{"compound": "Cr1 Eu2 Mn1 Sb4", "space_group": "Imm2", "method": "PBE", "remark": "doubtful", "formation energy from the elements [eV atom⁻¹]": -0.51}
{"compound": "BiSbS3", "system": "sheet", "method": "PBEsol", "formation energy from the elements [eV atom⁻¹]": -0.30}
{"compound": "As2 Ga2 In1 P1", "space_group": "Imm2", "method": "MS2", "remark": "doubtful: it includes the strain energy of another functional's geometry", "formation energy from the elements [eV atom⁻¹]": -0.31}
{"compound": "ZnHfSi2O7", "space_group": "C2", "method": "MACE-MPA-0 (machine-learned potential)", "formation energy from the elements [eV atom⁻¹]": -2.90}